Simulation summary

Task: estimate the r²SCAN, from the Fermi surface result for Cu3Sn4 (R-3m).
Answer: average Drude plasma frequency 7.32 eV

Task: estimate the r²SCAN+rVV10 result for SrPtH4 (I4/mcm).
Answer: volume 12 Å^3/atom

Task: estimate the r2SCAN meta-GGA result for Ti4MoAl (Cmmm).
Answer: volume 16 Å^3/atom

Q: What does r2SCAN meta-GGA give for Ti4TaN5 (I4/m)?
A: The crystallographic density D_x is 7.55 g cm⁻³, the E_compound − E_competing phases is 46 meV per atom, the atomisation energy per atom is 6.83 eV atom⁻¹ and the electronic density of states at the Fermi level N(E_F) is 0.40 per eV per atom.

Q: What does MPB, on r²SCAN with the gap of HSE06 give for CdZnTeSe (R3m)?
A: The short-wavelength limit of anomalous group-velocity dispersion in a waveguide is 930 nm.

Q: What does phonons at Γ and the response to a field (r²SCAN) give for RuP4 (P21/c) (temperature: 600, bands: hse06, carriers: holes, doping: 19)?
A: The ε_s (AMSET input) is 19.0 and the effective POP energy is 39 meV.

Q: What does GGA-PBEsol give for the (331) LiScRhSb surface (F-43m) (remark: may be polar)?
A: The surface energy is 1.3 J/m2.

Task: estimate the r2SCAN meta-GGA result for the (013) surface of TiW3 (Immm).
Answer: vacuum work function 4.0 eV

Task: estimate the r²SCAN+U result for K4BaCu2O4 (P41212) (no spin).
Answer: crystallographic density D_x 3.42 g cm⁻³

Task: estimate the r²SCAN+U result for NiPdO2 (Pmmm).
Answer: total magnetic moment per atom 0.0 Bohr magnetons per atom

Task: estimate the r²SCAN+U result for delafossite CuInO2 (R-3m) (temperature: 300, grain: 50).
Answer: lattice thermal conductivity along the most conductive direction at 300 K (BTE, r2SCAN+U) 38.28 W/(m K), average lattice thermal conductivity of the isotopically pure crystal at 300 K (BTE, r2SCAN+U) 31.18 W/(m K), Γ_4ph/Γ_total of heat-carrying phonons at 300 K (r2SCAN+U, BTE) 12.0 %, r2SCAN+U BTE phonon MFP at 50% thermal conductivity accumulation at 300 K 174.8 nm, κ_L along a at 300 K (BTE, r2SCAN+U) 26.51 W/(m K) and lattice thermal conductivity along the b axis at 300 K (BTE, r2SCAN+U) 26.51 W/(m K)

Q: What does r2SCAN meta-GGA give for TaO2Br (P6/mmm)?
A: The total magnetic moment per atom is 0.0 Bohr magnetons per atom.

Task: estimate the r2SCAN meta-GGA result for Ti3Mn2Ni5Sb5 (Imm2).
Answer: maximum on-site magnetic moment 4.10 μ_B, magnetization 0.44 T, absolute spin polarisation at the Fermi level 1 % and ferromagnetic stabilization energy relative to the lowest competing magnetic order 5 meV per magnetic atom

Task: estimate the r2SCAN meta-GGA result for RbBiS2 (R-3m).
Answer: bulk modulus 42 GPa

Q: What does r2SCAN meta-GGA give for ZnGa2SiAs4 (I-42m)?
A: The E_form is -0.4 eV atom⁻¹.

Q: What does r²SCAN+U give for La3Mo4O12 (P1)?
A: The maximum on-site magnetic moment is 1.61 μ_B, the magnetization is 0.00 T and the ferromagnetic stabilization energy relative to the lowest competing magnetic order is -55 meV per magnetic atom.